DFT results

1. 4H-SiC (P6₃mc), Ru on the Si site (RuSi), 4H polytype, charge -1, spin 1/2, on the hexagonal site of Si, about Cs symmetry, nucleus: Ru with 4 C at 2.00 to 2.07 Å, part of the defect and with the most spin: PBEsol on HSE06 geometries atomic spin population (Voronoi partitioning) 0.342 electrons
2. monoclinic HfO2 (P21/c), Ba on Hf's site next to Ti on Hf's site, charge -1, spin 1/2, about C1 symmetry, nucleus: Hf with 7 O at 2.04 to 2.20 Å, 2.15 Å from the atom with the most spin: hybrid DFT (HSE06) (remark: this charge is never the stable one) atomic spin population (Voronoi partitioning) -0.007 electrons, Np↑ − Np↓ in the atom's PAW sphere -0.001 electrons, d-projected spin magnetization within the atom's PAW sphere -0.006 electrons